Formula, Space group, Functional, Remark, ΔE_f [eV atom⁻¹]
Ir3V, "P63/mmc, No. 194", r2SCAN+SOC, -, -0.5
Al4GaPAs4, "Imm2, No. 44", r2SCAN+D3(BJ), doubtful: it includes the strain energy of another functional's geometry, -0.6
LaNa2SbTe2S2, "P2/m, No. 10", r2SCAN meta-GGA, -, -1.2
VTl2Cl6, "Fm-3m, No. 225", SCAN+rVV10, doubtful: it includes the strain energy of another functional's geometry, -1.4
SnV2, "I4/mmm, No. 139", DFT-LDA, doubtful: it includes the strain energy of another functional's geometry, -0.1
NbRb2Br2I4, "C2/m, No. 12", PET-OMAD-S (machine-learned potential), -, -1.2
Pb4MgS4Se, "Imm2, No. 44", GGA-PBEsol, -, -0.7
InAg6SrBa, "P3m1, No. 156", PET-MAD-S 1.6 (machine-learned potential), -, -0.2